r2SCANh predicts that Ca2LaNbO6 (space group R3, rhombohedral) ((0001) in-plane biaxial strain of +2%) has a calculated direct gap E_g,dir of 5.102 eV. HSEsol predicts that Ga2Al2BP5 (space group R3m, rhombohedral) ((10-10) in-plane biaxial strain of +1%) has a calculated direct gap E_g,dir of 1.544 eV.